First-principles data

hydroxylated monoclinic HfO2(-111), with 2.3 terminal OH and 2.3 bridging OH per nm², N atom (bonded to H and 2 C) of intact adsorbed imidazole, coverage 0.76 per nm²
functional: r²SCAN ΔSCF on r²SCAN+rVV10 geometries
remark: not checked against measurements
core-level N 1s binding-energy shift (relative to N bonded to H and 2 C in gaseous imidazole): 0.35 eV
initial-state part of the N 1s shift (relative to N bonded to H and 2 C in gaseous imidazole): 1.52 eV
final-state (screening) part of the N 1s shift (relative to N bonded to H and 2 C in gaseous imidazole): -1.17 eV

Si3N4(0001) (β phase, NH2: 6.0 nm⁻², NH: 6.0 nm⁻²), N atom (in C2H7GaN; bonded to 2 H and Ga; accepting 2 H bonds from N, donating an H bond to N) of the adsorbed product of the step N-GaEt2* + NH3 → N-GaEt(NH2)* + C2H6 (earlier: GaEt3 binds at N-H and loses Et as C2H6), surface coverage 0.67 nm⁻²
functional: r²SCAN ΔSCF on r²SCAN+rVV10 geometries
remark: not checked against measurements; the product may have lower forms
N 1s chemical shift referenced to the nitrogen atom bonded to 3 H in the free NH3 molecule: -4.30 eV
initial-state N 1s chemical shift referenced to N bonded to 3 H atoms in the free NH3 molecule: -1.50 eV
electronic relaxation part of the nitrogen 1s XPS shift, referenced to N attached to 3 H in NH3 vapour: -2.80 eV

Si3N4 on the polar planes of Al0.25Ga0.75N, N atom (bonded to 3 Si at 1.76 to 1.82 Å; 3.3 Å from the defect's centre; 1.5 Å into the amorphous Si3N4 from the interface at the N face (000-1) of Al0.25Ga0.75N) at an N vacancy (charge +1; 1.4 Å into the amorphous Si3N4 from the interface at the N face (000-1) of Al0.25Ga0.75N) in a stack
functional: r²SCAN ΔSCF on HSE06 geometries
remark: atoms' shifts narrowly missed their lab check; one small model of the interface; atoms move off their sites
N 1s CLS vs. the same atom with the defect absent: 0.13 eV

Si4O5N2 on Si(001), N atom (bonded to 4 Si at 1.78 to 1.89 Å; 1.9 Å from the defect's centre; 0.5 Å into the amorphous Si4O5N2 from the interface) at a Si dangling bond (backed by two N and one O) (charge +1; 1.4 Å into the amorphous Si4O5N2 from the interface) in a stack
functional: HSE06 ΔSCF
remark: atoms' shifts narrowly missed their lab check; one small model of the interface
N 1s chemical shift from the average binding energy in the bulk-like region of the amorphous Si4O5N2 in the absence of the defect: 1.13 eV

bare Si(100) p(2×2) surface with tilted dimers, N atom (bonded to O and Co, and to Si of the surface) of intact adsorbed Co(CO)3(NO), surface coverage 0.85 nm⁻²
functional: PBEsol ΔSCF on r²SCAN+rVV10 geometries
remark: not checked against measurements; less sure, as electrons probably drifted into a level that the hole pulls down
ΔE_B(N 1s) referenced to gas-phase Co(CO)3(NO) (N bonded to O and Co): -5.43 eV

bare (110)-oriented surface of rutile-structured TiO2, N atom (in C6H18HfN3; bonded to 2 C and Hf, and to Ti of the surface) of the adsorbed product of the step Hf(NMe2)4 → Hf(NMe2)3* + NMe2*, surface coverage 0.87 nm⁻²
functional: PBEsol ΔSCF on r²SCAN+rVV10 geometries
remark: not checked against measurements; the product may have lower forms
N 1s BE shift from N attached to 2 C and one Hf in TDMAHf vapor: 0.89 eV

clean (0001) surface of ruthenium, N atom (in C8H20N2Si; bonded to H, C and Si) of reacted SiH2(NHtBu)2 (split into C8H21N2Si (on Ru) and H (on Ru)), surface coverage 0.63 nm⁻²
functional: PBEsol ΔSCF on r²SCAN+rVV10 geometries
remark: not checked against measurements; other products may be lower
core-level N 1s binding-energy shift (relative to N bonded to H, C and Si in gaseous SiH2(NHtBu)2, after adding the adsorbate-free surface's work function): -0.56 eV

am-SiO2 with a surface OH concentration of 4.1 per nm², N atom (in a molecule with no bond to the surface; bonded to 2 N; accepting an H bond from O) of intact adsorbed benzotriazole, surface coverage 0.69 nm⁻²
functional: r²SCAN ΔSCF on r²SCAN+rVV10 geometries
remark: not checked against measurements; one small patch, and a learned potential made the glass; the surface is metastable, as it has a lower form
core-level N 1s binding-energy shift (relative to N bonded to 2 N in gaseous benzotriazole): 0.21 eV
initial-state part of the N 1s shift (relative to N bonded to 2 N in gaseous benzotriazole): 1.09 eV
final-state (screening) part of the N 1s shift (relative to N bonded to 2 N in gaseous benzotriazole): -0.88 eV